crystal & symmetry & functional & result \\
\hline
ZnCr2F12 & P-1 & r2SCAN+U+rVV10 shifted to the HSE06 gap & RI at 589 nm (31° from the c axis) 1.86; principal refractive index at 589 nm (10° from a) 1.88; refractive index at 589 nm in a direction 22° from the b axis 1.94 \\
Cs2LiScI6 & P-3m1 & r2SCAN+rVV10 shifted to the HSE06 gap & real part of the refractive index at 589 nm with the electric field perpendicular to c 2.08; refractive index along the c axis at 589 nm 2.09 \\